r2SCAN+U gives monoclinic lead molybdenum oxide (Pb2MoO4) in Pc (remark: the magnetic order is undecided) a magnetic moment of 0.29 μB/atom.
DFT-PBEsol predicts that rhombohedral TiTa3C2N2 in R-3m has a magnetic moment of 0.00 μB/atom.
DFT-PBEsol predicts that tetragonal zirconium niobium germanide (ZrNb3Ge2) in I4mm has a magnetic moment of 0.00 μB/atom.
DFT-r2SCAN gives tetragonal CsPO3 in P-421c a magnetic moment of 0.00 μB/atom.